Computed values

AlYO3 [P3m1]
functional: DFT (PBE)
lowest zone-center optical phonon frequency (negative if imaginary): 129.5 cm⁻¹

monoclinic AlNbO4 [C2/m]
functional: DFT (PBE)
lowest zone-center optical phonon frequency (negative if imaginary): 118.9 cm⁻¹

auricupride (AuCu3), on the lattice of PdCu3
functional: PET-OMAD-S (machine-learned potential)
lowest zone-center optical phonon frequency (negative if imaginary): 133.1 cm⁻¹

In6P5As [P-4m2]
functional: GFN1-xTB (tight binding)
lowest zone-center optical phonon frequency (negative if imaginary): 31.49 cm⁻¹

Cs2SnCdCl6 [P4/mmm], on the lattice of Cs2SnGeCl6
functional: DFT-LDA
lowest zone-center optical phonon frequency (negative if imaginary): 33.77 cm⁻¹

InSc3O6 [R3]
functional: SevenNet-l3i5+D3(BJ) (machine-learned potential)
lowest zone-center optical phonon frequency (negative if imaginary): 157.5 cm⁻¹

wurtzite GaN [P63mc]
functional: DFT (PBEsol)
lowest zone-center optical phonon frequency (negative if imaginary): 137.9 cm⁻¹
average high-frequency dielectric constant: 5.839
polarization-averaged long-wavelength refractive index: 2.416
lab value: electronic permittivity 5.35 (wurtzite, high-frequency), refractive index 2.4 (wurtzite, at 555 nm, 300 K)

CdHgSSe [R3m]
functional: revPBE+D3(BJ)
lowest zone-center optical phonon frequency (negative if imaginary): 18.90 cm⁻¹